DFT results

SrTiO3 perovskite with 1 Ca on Ti sites and 1 oxygen vacancy per 8 f.u. (lowest arrangement found, stress-free, space group P1, pseudocubic axes a ≤ b ≤ c) was studied in DFT (LDA) (remark: not checked against measurements; omits the quantum motion that keeps real SrTiO3 non-polar; includes local shifts around the defects), where its average a-axis polar displacement of titanium atoms equals 0.028 Å, its avg. Ti polar shift ∥ b equals 0.047 Å and its site-averaged Ti polar displacement δc equals 0.040 Å. Within r²SCAN-D4//ωB97X-D3(BJ), the gas-phase dissociative ionization e⁻ + Mo(NtBu)2(NMe2) → Mo(NtBu)(NMe2)⁺ + NtBu + 2 e⁻ (remark: not checked against measurements; a ground state's spin is unsure) is found to have a thermodynamic energy threshold E_thr at 0 K of 10.90 eV. Bis(ethylcyclopentadienyl)ruthenium adsorbed on a full inhibitor layer of butylphosphonic acid (bound by BuPO3H2 → PC4H10O3* + ½ H2; 5.4 per nm²) on Cu (111), bare (1.48 nm² cell, gas at 10 Pa) was studied in transition-state theory on optB88-vdW//r²SCAN+rVV10 (remark: not checked against measurements; with estimated vibrations), where its base-10 logarithm of the equilibrium fractional coverage of the intact adsorbate at 250 °C, without reactions equals -7.4. Within DFT (LDA), La-substituted rutile TiO2 (8-f.u. supercell, 2 La_Ti, 1 oxygen vacancy) (lowest arrangement found, (001) film at -2% biaxial strain, space group P1, the ideal rutile cell's axes a ≤ b, single domain at 0 K and fixed strain) (remark: the same calculation in r2SCAN+rVV10 missed its lab check; the rutile cell is partly reconstructed; undoped rutile TiO2 comes out much too soft) is found to have a through-thickness large-signal dielectric constant κ for a ±1 MV/cm field swing of 24.0, an electric-field-induced polarisation at 1 MV/cm along the stiffer of the two film-normal directions of 2.03 μC/cm2 and an ESD (1 MV/cm, field normal to film, stiffer sense) of 1.01 J/cm³. A C atom (bonded to 3 H and Al) of intact adsorbed AlMe2Cl on bare NiSi(010), in the setting Pnma, whose b is the shortest axis (coverage 0.89 per nm²) was studied in r²SCAN ΔSCF on r²SCAN+rVV10 geometries (remark: its lab check passed, but had no case like this; the thin slab distorts; the surface is metastable, as it has a lower form; at best metastable, as a reacted form is lower), where its C 1s core-electron binding energy (CEBE) from EF on a scale anchored to one measured line equals 283.55 eV. Within ωB97M-V//ωB97X-D3(BJ), the gas-phase dissociation ZrCl4(NCMe)⁺ → ZrCl3(NCMe) + Cl⁺ (NCMe: acetonitrile) (remark: not checked against measurements) is found to have an energy change on dissociation at 0 K of 7.97 eV. the aqueous reaction Si(OH)2F-OH + HF2⁻ (Si–O bond scission) (3 further explicit waters, etchant at 1 mol/L, associative path) was studied in ωB97M-V/C-PCM//B3LYP-D4 (remark: this method missed its lab check), where its product-complex free energy at 25 °C, referenced to the free reactants equals -18.1 kJ mol⁻¹. an isolated neutral Pd–Te atom pair (lowest electronic state found, spin-unrestricted) was studied in scalar-relativistic r²SCAN, where its S² expectation value at an internuclear distance of 1.4 Å equals 2.01, its S² expectation value at an internuclear distance of 1.5 Å equals 2.01, its S² expectation value at an internuclear distance of 1.6 Å equals 2.01, its S² expectation value at an internuclear distance of 1.8 Å equals 2.01, its S² expectation value at an internuclear distance of 2 Å equals 2.01 and its S² expectation value at an internuclear distance of 2.2 Å equals 2.01. a freestanding (010) film of orthorhombic TiO2 (brookite, space group Pbca) with a thickness of 8 cation layers (indexed on a 9.2 × 5.4 × 5.1 Å cell, bare) was studied in r²SCAN+rVV10 (remark: not checked against measurements), where its mean cation Bader charge QB in cation layer 1 from the surface, averaged over the upper and lower faces equals 2.26 e, its mean cation Bader charge QB in cation layer 2 from the surface, averaged over the upper and lower faces equals 2.33 e, its mean cation Bader charge QB in cation layer 3 from the surface, averaged over the upper and lower faces equals 2.35 e and its mean cation Bader charge QB in cation layer 4 from the surface, averaged over the upper and lower faces equals 2.35 e. The reaction GeCl4 → GeCl3* + Cl* on Ge(100)-(2×1):H with one H per dimer atom (1.28 nm² cell) was studied in ωB97M-V//r²SCAN+rVV10 (remark: not checked against measurements), where its ΔEr for forming the adsorbed products from the non-interacting reactants equals -0.82 eV. Within harmonic transition-state theory on RPBE//rev-vdW-DF2, CH3OH(a) → CH2OH(a) + H(a) on the Ir(211) facet is found to have a log10 of the forward rate coefficient in s⁻¹ at 200 °C of 7.6, a log10 of the forward rate coefficient in s⁻¹ at 300 °C of 8.4, a log10 of the forward rate coefficient in s⁻¹ at 400 °C of 9.0, a log10 of the reverse rate constant in s⁻¹ at 300 °C, per site at unit coverages of 2.7 and a log10 of the reaction probability per gas-surface collision at 300 °C of -5.8. a free-standing slab model of the (101) surface of polar orthorhombic Pmn2_1 HfO2 containing 6 cation layers (indexed on a 3.4 × 5.1 × 3.8 Å cell, 1×2 cell, with 1 × (O²⁻ added on the positive face and O²⁻ taken off on the negative face) per 52 Å² cell) was studied in r²SCAN on r²SCAN+rVV10 geometries (remark: not checked against measurements), where its parent-crystal ΔE vs. bulk monoclinic (P21/c) equals 125.0 meV per cation. an adsorbed layer of 1,3-C6H8 on Ru(0001) (1.59 nm² cell, chd: 1,3-cyclohexadiene) was studied in RPBE//rev-vdW-DF2 (remark: not checked against measurements; at best metastable in rev-vdW-DF2; a forced packing, past saturation), where its average adsorption energy per adsorbate at a coverage of 5.0 nm⁻² (negative if bound) equals 1.45 eV. the gas-phase dissociative ionization e⁻ + Nb(NtBu)F3 → Nb(NtBu)F2⁺ + F + 2 e⁻ was studied in B2GP-PLYP-D3(BJ)//ωB97X-D3(BJ) (remark: not checked against measurements), where its thermodynamic energy threshold E_thr at 0 K equals 13.72 eV. the gas-phase dissociative electron attachment e⁻ + TeH(NEtMe) → TeH + NEtMe⁻ was studied in PBE0-D3(BJ)//ωB97X-D3(BJ) (remark: not checked against measurements), where its thermodynamic energy threshold E_thr at 0 K equals 1.08 eV. thermal Mo ALD on Mo(110) with [MoO2(acac)2] as precursor and N2H4 as co-reactant (doses: 10 Pa for 2 s then 100 Pa for 10 s, with 5 s purges, acac: acetylacetonate) was studied in a mean-field microkinetic model on optB88-vdW//rev-vdW-DF2 (worse than guessing on published processes) (remark: this model missed its lab check; the model has no sink for the precursor's carbon, so any that stays limits growth; saturation is unsure, as dense layers rebuild the surface; no growth of Mo, with solid C favoured; that may be false, as this functional puts deposition too far uphill), where its net Mo loading per cycle at T = 200 °C equals 0.00 atoms/nm² and its net Mo loading per cycle at T = 300 °C equals 0.00 atoms/nm². Within r²SCAN + one-dimensional multiphonon theory with HSE06 coupling, a vacant arsenic site in cubic GaAs (net spin 0 μB at charge +1 and 1 μB at charge 0) (remark: one charge is never the lowest (negative U); the carrier changes its orbital on the way; from an extrapolated curve; such values missed their lab check badly, and real capture can be far faster) is found to have a direct nonradiative multiphonon electron capture cross section at T = 300 K, initial charge state +1 of 4.9e-15 cm². Within DFT-r2SCAN, Al-site Mg at the (110) generalized stacking fault, at the energy maximum along the [001] slip path, in RuAl in Pm-3m (remark: this method probably overstates the magnetism) is found to have a μ(Mg) at the nearest site to the fault plane of 0.00 Bohr magnetons and a m_Mg away from the fault (bulk-like site) of 0.00 Bohr magnetons. Hafnium-site scandium in 1T-HfS2 was studied in r²SCAN+rVV10, where its QTAIM charge of the Sc atom with the defect in the -1 charge state equals 1.85 e. adsorbed Mo(NH3)(CO)4 on β-phase Mo2N(001) with a mixed Mo–N termination was studied in r²SCAN+rVV10//rev-vdW-DF2 (remark: the same calculation in rev-vdW-DF2 missed its lab check), where its formation energy E_f with respect to solid molybdenum and gaseous CH4, H2O, NH3 and H2 equals 4.04 eV. The reaction Mg-O + H2O → Mg-OH + H-O of one molecule with one Mg-O bond in glassy MgSiO3 (lowest found in a search over such bonds) was studied in r²SCAN on r²SCAN+rVV10 geometries (remark: the same calculation in r2SCAN+rVV10 missed its lab check on reaction energies; a learned potential made the glass; the search is unsure in glasses with a metal; the attacked bond doesn't fully break), where its product-state energy with the free molecule plus empty glass as the zero of energy (negative = more stable) equals -0.93 eV. An O atom (bonded to 1 In and 2 Ga; 3.43 Å from the defect) at an O vacancy (charge +2; the missing O was bonded to 1 In and 2 Ga; nearest metals Ga at 2.0 Å, In at 2.4 Å, Ga at 2.5 Å, Ga at 3.4 Å and Ga at 3.7 Å) in amorphous In-Ga oxide (In:Ga = 1:5) was studied in DFT-r2SCAN (remark: not checked against measurements; a learned potential made the glass; the structure isn't a minimum in HSE06; includes a lasting rearrangement of the glass; without the cell's charged background, about 0.2 eV higher per unit of positive charge; with the core hole its sign may differ), where its initial-state O 1s core-level binding energy shift relative to the O average in the defect-free film equals 0.07 eV and its initial-state O 1s core-level binding energy shift relative to the same atom in the defect-free structure equals 0.04 eV. The gold interstitial in diamond cubic Si in Fd-3m (net spin 1 μB at charge 0 and 0 μB at charge -1, in a metastable form at charge -1) was studied in DD-r²SCAN (remark: one charge is never the lowest (negative U)), where its configuration-coordinate difference ΔQ between the q = 0 and q = -1 equilibrium geometries equals 0.24 amu^½ Å and its ΔR_max between charge states 0 and -1 equals 0.01 Å. the aqueous cleavage of the Ge-S bond of Ge(OH)3-SGeH3 (a cluster model of sulfur-passivated germanium) by HF (3 further explicit waters, etchant at 1 mol/L, associative path) was studied in ωB97M-V/C-PCM//B3LYP-D4 (remark: this method missed its lab check), where its Gibbs free energy of the reactant complex relative to the separated reactants at 25 °C equals 34.8 kJ mol⁻¹, its Gibbs free energy of the first transition state (Ge-F bond formation) relative to the separated reactants at 25 °C equals 71.7 kJ mol⁻¹, its G_rel of the intermediate (adduct, 25 °C, separated reactants as reference) equals 7.8 kJ mol⁻¹, its ΔG(separated reactants → TS2) for Ge–S bond cleavage with 2 transfers of H at 25 °C equals 72.1 kJ mol⁻¹ and its product-complex free energy at 25 °C, referenced to the free reactants equals 34.1 kJ mol⁻¹. Within r²SCAN+rVV10, a freestanding (001)-oriented Hf0.5Zr0.5O2 thin film 6 cation layers thick, cut from the ferroelectric orthorhombic Pca2_1 phase (polar axis c, Hf and Zr in alternate planes, 1×2 cell, with 3 × (OH⁻ added on the positive face and H⁺ added on the negative face) per 53 Å² cell) (remark: not checked against measurements; includes the effect of the field from its faces' net charge; rough, as the bare film leaves this phase) is found to have a formation energy per pair of surface charges from the clean film and H2O (negative when energetically favoured) of -2.026 eV. the gas-phase dissociation SiMe2(nBu) → SiMe2 + nBu was studied in r²SCAN-D4//ωB97X-D3(BJ) (remark: not checked against measurements), where its bond dissociation energy (BDE) at 0 K equals 2.63 eV. rutile TiO2 with 2 Al for Ti and 1 O vacancy in 16 formula units (lowest arrangement found, (110) film clamped to the lattice of MoO2, space group C2) was studied in r²SCAN+rVV10 (remark: not checked against measurements; the rutile cell can't hold a distortion that may lower it; for one orientation of the dopants), where its relative contribution of O orbitals to the VB edge equals 0.94, its relative contribution of Ti orbitals to the VB edge equals 0.06, its Ti contribution to the conduction band minimum equals 0.94 and its O contribution to the conduction band minimum equals 0.06. An O atom (bonded to 3 In and 1 Ga; 3.40 Å from the defect) at interstitial H (charge -1; as H on metal; nearest metals In at 1.8 Å, In at 2.1 Å, In at 2.9 Å, In at 2.9 Å and In at 3.2 Å) in amorphous In-Ga-Zn-O (In:Ga:Zn = 10:1:1) was studied in HSE06 on r²SCAN geometries (remark: such values missed their lab check; a learned potential made the glass; usually not the lowest form at this charge), where its ¹⁷O quadrupolar coupling constant C_Q equals -0.82 MHz. an isolated neutral Ca–Pd atom pair (lowest electronic state found, spin-unrestricted) was studied in scalar-relativistic PBE0 (remark: unlike r2SCAN's), where its excess of α over β electrons at an interatomic distance of 0.4 Å equals 2 and its excess of α over β electrons at an interatomic distance of 0.45 Å equals 2. Within transition-state theory on optB88-vdW//r²SCAN+rVV10, the reaction O-[C4H12NSi]* + CoCp2 → O-Co(C5H5)* + [C4H12NSi]C5H5 (CoCp2 = bis(cyclopentadienyl)cobalt) at a full inhibitor layer of bis(dimethylamino)dimethylsilane (bound by SiMe2(NMe2)2 + H* → SiC4H12N* + C2H7N; 2.1 per nm²), less one molecule per cell, on amorphous SiO2 surface with an OH density of 4.1 nm⁻² (1.45 nm² cell, gas at 10 Pa) (remark: not checked against measurements; from a constrained structure, not a true saddle; one patch of a glass that a learned potential made; the final products' energy is unknown; the reference layer relaxed to a lower form; the slab has a lower form; with estimated vibrations) is found to have a log10 of the net rate per site in s⁻¹ at 150 °C, ignoring competing reactions of -29.7, a log10 of the net rate per site in s⁻¹ at 250 °C, ignoring competing reactions of -24.2 and a log10 of the net rate per site in s⁻¹ at 350 °C, ignoring competing reactions of -20.4. Within LAK on r²SCAN geometries, an In atom (bonded to 6 O; 3.19 Å from the defect) at interstitial H (charge -1; as H on metal; nearest metals Ga at 1.6 Å, Zn at 1.8 Å, Zn at 2.5 Å, Ga at 2.6 Å and Zn at 2.7 Å) in a-InGaZnO4 obtained at a quenching rate of 3 K ps⁻¹ (remark: such values missed their lab check, which had only other elements; a learned potential made the glass; usually not the lowest form at this charge) is found to have a nuclear quadrupole interaction constant C_Q(¹¹⁵In) of 299 MHz. Within RPBE//rev-vdW-DF2, the surface step (CH3)3CNH2* + O* → CH3C(CH2)(CH3)NH2* + OH* on the (110) face of tungsten (remark: not checked against measurements) is found to have a reaction energy relative to isolated adsorbed species, without coadsorbate interactions of 0.91 eV.